Computed values

BiF2Cl (space group Cmcm), (001) surface, 3.6 Å film by HSEsol -> computed electronic band gap 4.33 eV
MnTiO3 (manganese titanate) (space group Pnma), (100)-oriented surface, 10.6 Å thick layer by DFT-HSE06 (remark: not the ground state; doubtful: the cells may differ in a second way, such as a distortion that only some of them made, so their differences needn't come from the stated change) -> computed electronic band gap 3.02 eV